Ba₃Sb₂P (No. 189), neutral vacancy on the Sb sublattice, 36 atoms/cell | r2SCAN | largest displacement of a host atom: 0.833 Å